Calculated properties

| formula | space group | case | method | remark | result | measured |
|---|---|---|---|---|---|---|
| Sc-Ti-Ir compound Sc4TiIr5 | P4/mmm | (101) face, 12.2 Å slab | r2SCAN meta-GGA | - | surface energy per unit area 2.5 J m-2 | - |
| SrAc2S2H4 | I4/mmm | - | OFR2 | doubtful: it includes the strain energy of another functional's geometry | E_form -1.4 eV atom⁻¹ | - |
| Mg-Au-Cu-Sn compound Mg2Au4CuSn | R-3m | - | DFT (PBEsol) | - | lowest Γ-point phonon frequency excluding acoustic modes (imaginary reported as negative) 45.49 cm^-1 | - |
| Ti-Rh compound Ti2Rh | I4/mmm | point defect Fe(Ti), on 1 of 18 sublattice sites | BLYP | doubtful: it includes the strain energy of another functional's geometry | substitution energy E_sub 1.1 eV | - |
| Sr-Mg-Au compound Sr2MgAu | P4/mmm | (110) face, 10.8 Å slab | r²SCAN+SOC | doubtful: it includes the strain energy of another functional's geometry | surface energy per unit area 0.5 J m-2 | - |
| Ag2HgI4 | I-42m | (101) surface, 11.3 Å film | DFT (PBEsol) | - | electron affinity (EA) 4.2 eV | - |
| LaNi2GeN(100) surface | Cmcm | 5.5 Å slab | HSE06 hybrid DFT | - | density of states within about 0.2 eV of the Fermi energy 0.256 states/eV per atom | - |
| Au-Al compound AuAl | I4/mcm | - | HSE03+SOC | - | computed bandgap energy 0.0 eV | AuAl (phase not stated): band gap = 0 eV (metallic, no gap) |
| LiFeAl2O6 (lithium iron aluminum oxide) | C2/m | (010) face, 16.8 Å slab | PET-OMat-S+D3(BJ) (machine-learned potential) | not the ground state | surface energy per unit area 1.7 J m-2 | - |
| rhombohedral BaBiO3(11-20) surface | - | 9.3 Å slab | HSE06 hybrid DFT | - | electron affinity (EA) 4.0 eV | - |
| Ta3VN4 (tantalum vanadium nitride) | P-6m2 | - | r2SCAN meta-GGA | - | E_form -1.3 eV atom⁻¹ | - |
| InSn2Br5 (indium tin bromide) | Fmmm | point defect Pb(In), on 1 of 4 sublattice sites | r²SCAN0 | doubtful | net magnetic moment of the simulation cell (spin only) 1 μB | - |